Computed values

DFT (r2SCAN) gives a Si dangling bond (backed by three Si, a centre of the Pb family) near the interface of SiO2 on Si(110) (model 2) (2.2 Å into the Si from interface 2) (remark: one site in one model; one charge is only metastable; the same calculation in HSE06 failed its lab check) a Fermi energy relative to the Si VBM at which charge states +1 and 0 are equally stable of -0.05 eV.
hybrid DFT (HSE06) predicts that interstitial H near the interface of Si4O5N2 on Si(001) (0.1 Å into the Si from interface 1, bonded to 1 N at charge +1, bonded to 1 Si at charge -1) (remark: one site in one model; this method missed its lab check) has a Fermi energy relative to the Si VBM at which charge states +1 and -1 are equally stable of 1.10 eV, an E_C − E_t (+1/-1, Si) of 0.03 eV, an E_t − E_v (+1/-1), a-Si4O5N2 of 3.59 eV and a CTL (+1/-1) depth below the a-Si4O5N2 CBM of 2.41 eV.
DFT (r2SCAN) predicts that interstitial H near the interfaces of the HfO2/SiO2/Si(001) structure (6.5 Å from interface 1 into the Si, upper Si(001)–SiO2 interface, q = +1: bonded to 2 Si, q = -1: bonded to 1 Si) (remark: one site in one model; its depth differs with its charge; the same calculation in HSE06 missed its lab check) has a Fermi energy relative to the Si VBM at which charge states +1 and -1 are equally stable of 0.57 eV.
TASK predicts that an N vacancy with added 2 F near the interface of Si3N4 on Si(001) (0.1 Å on the silicon side of interface no. 1) (remark: one site in one model; the same calculation in HSE06 missed its lab check) has a Fermi energy relative to the Si VBM at which charge states +1 and 0 are equally stable of 0.36 eV.